Computed values

diamond cubic Si, N_Si defect, charge 0, C3v symmetry, local vibrational mode: the only one, 2-fold degenerate; DFT (r2SCAN); harmonic wavenumber: 656 cm-1; harmonic wavenumber (64-site cell, one k-point): 649 cm-1; harmonic wavenumber (¹⁵N in place of ¹⁴N at the defect's N): 639 cm-1